Computed values

Task: estimate the DFT-r2SCAN result for a Ga atom (neighbours O at 1.78, 1.89, 2.00 and 2.02 Å; nearest metal Ga at 2.83 Å; 1.67 Å from the defect) at an O vacancy (charge +1; the missing O was bonded to 1 In and 2 Ga; nearest metals Ga at 1.5 Å, Ga at 1.7 Å, In at 2.4 Å, In at 3.4 Å and In at 3.7 Å) in a-InGaZnO4 (cooling rate 270 K/ps) (remark: a learned potential made the glass; this form is never the stable one in HSE06).
Answer: s-orbital spin population in the atom's PAW sphere 0.038 electrons, p-orbital spin population in the atom's PAW sphere 0.051 electrons and d-orbital spin population in the atom's PAW sphere 0.014 electrons